r2SCAN+rVV10 gives P1 Ru1 Sc1 [Pnma] a formation energy of -1.2 eV per atom.